Simulation summary

Crystal; Symmetry; Case; Functional; Result
SrCu2O3; Cmmm; -; r²SCAN; longest Sr bond length in the first coordination shell 2.634 Å
BaSrTi2O6; Amm2; +3% biaxial strain in the (001) plane; GGA-PBEsol; "longest Sr bond length in the first coordination shell 2.877 Å; strain perpendicular to the (001) plane -1.496 %"